We ran RPBE ΔSCF on r2SCAN+rVV10 geometries on a Sn atom (bonded to 4 F) of intact adsorbed SnF4 on bare Cu(111) surface (coverage 1.14 per nm²) (remark: not checked against measurements; partly dissociated, with a bond stretched by over 18%) and found that its work-function-corrected Sn 3d5/2 binding energy shift vs. Sn with 4 bonded F neighbours in SnF4 vapour (Φ of the adsorbate-free surface added) is -4.61 eV.
When a Sn atom (bonded to 4 N, and to 3 W of the surface) of intact adsorbed Sn(NMe2)4 on bare W(110) surface (coverage 0.88 per nm²) is calculated with PBEsol ΔSCF on r2SCAN+rVV10 geometries (remark: not checked against measurements; at best metastable, as a reacted form is lower), the core-level Sn 3d5/2 binding-energy shift (relative to Sn bonded to 4 N in gaseous Sn(NMe2)4, after adding the adsorbate-free surface's work function) is -1.03 eV.
When a surface Sn atom (bonded to 5 O, and to O of the adsorbate; 2.0 Å below the adsorbate-free surface's top heavy atom) beside the adsorbed product of the step OH* + MeSO3H → O3SMe* + H2O on hydroxylated rutile SnO2(110) (OH_t 4.7 nm⁻², OH_br 4.7 nm⁻²) (coverage 0.78 per nm²) is calculated with r2SCAN ΔSCF on r2SCAN+rVV10 geometries (remark: its lab check passed, but had no case like this; the product may have lower forms), the Sn 3d5/2 binding energy shift relative to the substrate peak is 0.35 eV, the initial-state Sn 3d5/2 chemical shift referenced to the substrate signal is 0.21 eV and the Sn 3d5/2 core-level shift from the substrate line (final-state part only) is 0.14 eV.
When a Sn atom (in C4H12N2Sn; bonded to 2 N, and to 4 O of the surface) of the adsorbed product of the step O-H* + O-Sn(NMe2)3* → (O)2Sn(NMe2)2* + HNMe2 (earlier: Sn(NMe2)4 binds at O-H and loses NMe2 as HNMe2) on hydroxylated β-Ga2O3(010) surface with 5.8 terminal and 5.8 bridging OH groups per nm² (coverage 0.73 per nm²) is calculated with r2SCAN ΔSCF on r2SCAN+rVV10 geometries (remark: not checked against measurements; the product may have lower forms), the Sn 3d5/2 core-level binding-energy shift relative to Sn with 4 N neighbours in gaseous TDMASn is -0.35 eV, the initial-state part of the Sn 3d5/2 shift (relative to Sn bonded to 4 N in gaseous Sn(NMe2)4) is 0.39 eV and the final-state (screening) part of the Sn 3d5/2 shift (relative to Sn bonded to 4 N in gaseous Sn(NMe2)4) is -0.74 eV.
When a Sn atom (bonded to 4 N) of intact adsorbed Sn(NMe2)4 on clean TiN(100) slab (coverage 0.86 per nm²) is calculated with r2SCAN ΔSCF on r2SCAN+rVV10 geometries (remark: not checked against measurements; at best metastable, as a reacted form is lower), the core-level Sn 3d5/2 binding-energy shift (relative to Sn bonded to 4 N in gaseous Sn(NMe2)4, after adding the adsorbate-free surface's work function) is -1.84 eV, the initial-state part of the Sn 3d5/2 shift (relative to Sn bonded to 4 N in gaseous Sn(NMe2)4, after adding the adsorbate-free surface's work function) is 0.83 eV and the final-state (screening) part of the Sn 3d5/2 shift (relative to Sn bonded to 4 N in gaseous Sn(NMe2)4, after adding the adsorbate-free surface's work function) is -2.67 eV.